Computed values

formula	symmetry	case	method	remark	ΔE<sub>f</sub> [eV atom⁻¹]
orthorhombic ZrTaV<sub>2</sub>Si<sub>4</sub>	Pmmm	-	PBE	doubtful: it includes the strain energy of another functional's geometry	-0.3
In8SeS4Te3	Cmm2	-	PBEsol	-	-0.3
hexagonal TaNb<sub>5</sub>N<sub>6</sub>	P-6m2	-	SevenNet-0 (machine-learned potential)	-	-1.0
rhombohedral PdPt<sub>3</sub>	R-3m	-	SCAN	doubtful: it includes the strain energy of another functional's geometry	0.0
orthorhombic Ta<sub>6</sub>Cr<sub>3</sub>Co<sub>3</sub>C<sub>2</sub>	Imm2	-	PBE	-	-0.3
monoclinic Ge<sub>5</sub>HfN<sub>8</sub>	Pm	-	vdW-DF-C09	-	-0.5
monoclinic ordered ZnTe<sub>0.75</sub>S<sub>0.25</sub>	Cm	ordered P1 structure with 46% unlike-atom pairs	PBE+D3(BJ)	doubtful: it includes the strain energy of another functional's geometry	-0.5
orthorhombic AuSn<sub>2</sub>Sb<sub>2</sub>	C222	-	PET-OMat-S (machine-learned potential)	-	0.0
SrSnI2	P-3m1	-	SevenNet-l3i5 (machine-learned potential)	-	-0.9
monoclinic Na<sub>4</sub>RuPtSb<sub>4</sub>	C2/m	-	BLYP	-	-0.3
monoclinic Cr<sub>3</sub>Se<sub>4</sub>	-	-	PBEsol	doubtful: it includes the strain energy of another functional's geometry	-0.4
monoclinic Tl<sub>6</sub>ClBr<sub>5</sub>	C2/m	-	PBEsol	-	-0.9